formula  case  method  remark  result
a single Mo adatom on Co(10-10)  -  transition-state theory on r2SCAN+rVV10 with RPBE's prefactor  this method missed its lab check on barriers; functionals disagree on its spin; only a scale, as the barrier is under 3 kT  rate per path of hopping in the easiest direction (25 °C) 8.7e+11 s⁻¹; rate per path of hopping in the easiest direction (100 °C) 1.2e+12 s⁻¹; rate per path of hopping in the easiest direction (250 °C) 1.9e+12 s⁻¹; rate per path of hopping in the easiest direction (400 °C) 2.4e+12 s⁻¹
reaction of H2O2 with Si(OH)3–OSiH3 (model compound for SiO2) in water that cleaves the Si–O linkage but not the reagent's O–O bond  3 additional explicit water molecules, 1 M etchant, associative mechanism  B3LYP-D4/C-PCM  this method missed its lab check  Gibbs energy rise at 25 °C (between the two points that set ωB97M-V's barrier) 98.4 kJ/mol
the gas-phase dissociative electron attachment e⁻ + Nb(OEt) → Nb⁻ + OEt  -  ωB97M-V//ωB97X-D3(BJ)  not checked against measurements; an atom's spin-orbit lowering may be too small; a structure keeps a stray imaginary mode  thermochemical threshold energy at 0 K 3.41 eV
gaseous Zn(OEt)  name: ethoxozinc  B2GP-PLYP-D3(BJ)//ωB97X-D3(BJ)  not checked against measurements; the ion is at best metastable  adiabatic ionization energy 8.17 eV
HCN–TiSi2(131) adsorption system (Strukturbericht C54 substrate, Si/Ti termination, Miller indices in the a < b < c setting)  -  RPBE//rev-vdW-DF2  the same calculation in rev-vdW-DF2 missed its lab check on binding energies; the surface itself rearranges  harmonic free energy of adsorption at 10 Pa (200 °C) -0.05 eV; harmonic free energy of adsorption at 10 Pa (300 °C) 0.21 eV; harmonic free energy of adsorption at 10 Pa (400 °C) 0.47 eV
amorphous phase of InGaZnO4 (270 K/ps quench)  Ga atom (neighbours O at 1.86, 1.92, 1.95, 2.01 and 2.10 Å; nearest metal Ga at 3.01 Å; 4.83 Å from the defect) at an O vacancy holding one H (charge 0; as H on metal; the missing O was bonded to 1 In, 1 Ga and 2 Zn; nearest metals Zn at 1.7 Å, In at 2.1 Å, Ga at 2.3 Å, Zn at 2.4 Å and In at 3.4 Å)  HSE06 on r2SCAN geometries  not checked against measurements; a learned potential made the glass; it may ionize in a larger cell; this method's Ga and In couplings were 30 to 70% too small in two measured radicals; the isotropic part lacks core polarization; this form is never the stable one in HSE06  isotropic ⁶⁹Ga hyperfine coupling 79.7 MHz; principal ⁶⁹Ga hyperfine value (smallest in size) 77.9 MHz; principal ⁶⁹Ga hyperfine value (middle in size) 78.2 MHz; principal ⁶⁹Ga hyperfine value (largest in size) 83.2 MHz
NiCl2(10-14)  reaction Ni* + 2 Cl* + 2 CH3CN(g) → Ni vacancy + NiCl2(CH3CN)2(g) at a top Ni atom (originally bonded to 5 Cl), 1.44 nm² cell  ωB97M-V//r2SCAN+rVV10  not checked against measurements; another spin state is close in energy  overall reaction energy per atom removed 1.89 eV
one Ni atom on free-standing pristine monolayer GaSe  -  r2SCAN+rVV10  not checked against measurements  barrier to pass through the sheet from its deepest site 1.51 eV
(101)-oriented α-cristobalite SiO2 with 4.9 × 10¹⁴ surface OCH3 groups/cm²  surface C atom (bonded to 3 H and O; level with the surface's top heavy atom; one of 8 alike)  PBEsol ΔSCF on r2SCAN+rVV10 geometries  its lab check passed, but had no case like this  core-level C 1s binding energy (from the vacuum level, calibrated to one measured line) 291.05 eV
surface reaction NbBr5(ads) + SiH3(ads) → NbBr4(ads) + SiH3Br(ads) on Si-terminated NbSi2(10-12)  -  harmonic transition-state theory on r2SCAN+rVV10//rev-vdW-DF2  the same calculation in rev-vdW-DF2 missed its lab check on barriers; the surface itself rearranges; the barrier may be too low, as DFT didn't follow the whole path  log10 of the forward rate constant in s⁻¹ (200 °C, per site at unit coverages) 5.4; log10 of the forward rate constant in s⁻¹ (300 °C, per site at unit coverages) 6.7; log10 of the forward rate constant in s⁻¹ (400 °C, per site at unit coverages) 7.6; log10 of the backward rate constant in s⁻¹ (300 °C, per site at unit coverages) 4.0
4H-silicon carbide  K substituting for C, Wyckoff 2b site, 4-fold coordinated by Si, mean neighbour distance 1.88 Å  DFT-r2SCAN  -  distance from the K atom to its nearest neighbour, Si (charge +1) 2.66 Å; displacement of the K atom from the lattice site (charge +1) 0.02 Å; distance from the K atom to its nearest neighbour, Si (charge -1) 2.70 Å; displacement of the K atom from the lattice site (charge -1) 0.05 Å; distance from the K atom to its nearest neighbour, Si (charge -2) 2.71 Å; displacement of the K atom from the lattice site (charge -2) 0.05 Å
the reaction cyclo[C(C(C)(CH3))CCC(CH)CHCH]* → cyclo[C(C(C)(CH3))CCC(C)CHCH]* + H* on Ru(0001)  -  rev-vdW-DF2  not checked against measurements  reaction energy (each species adsorbed separately) -0.05 eV
antipolar orthorhombic (Pbca) HfO2 with La on 6.25% of the cation sites, Sc on 6.25% of the cation sites and compensating vacancies on 3.12% of the O sites  stress-free, one quasi-random Hf28La2Sc2O62 cell  DFT-r2SCAN  not checked against measurements  energy relative to the polar Pca21 phase -10.9 meV per formula unit
Ag atom dissolved interstitially in amorphous SiO2  mean of per-cell minimum-energy sites  HSE06 on r2SCAN geometries  not checked against measurements; a learned potential made the glass  transition level above valence band (+1/0) 4.88 eV; transition level above valence band (0/-1) 6.15 eV
RuCp2 adsorbed on bare RuO2(110)  molecularly adsorbed at 0.85 per nm²  r2SCAN+rVV10  the slab's magnetism is unchecked; the slab's magnetism is probably much exaggerated  deformation energy of the surface 0.16 eV; deformation energy of the adsorbate 0.08 eV; interaction energy of the deformed adsorbate and surface -1.50 eV; nonlocal dispersion term of the adsorption energy -0.62 eV
the gas-phase dissociation InH2(PH3) → InH2 + PH3  -  r2SCAN-D4//ωB97X-D3(BJ)  not checked against measurements  bond dissociation energy at 0 K 0.39 eV